{"compound": "rhombohedral Hf2AsP", "space_group": "R-3m", "system": "(10-10) slab, thickness t = 5.3 Å", "method": "r2SCAN meta-GGA", "computed band gap [eV]": 0.0}
{"compound": "tetragonal ZnSe", "space_group": "P4_2/mnm", "system": "(0 0 1) slab, thickness t = 12.0 Å", "method": "HSEsol", "computed band gap [eV]": 2.8, "lab value": "bulk ZnSe (F-43m): band gap = 2.7 eV (bulk)"}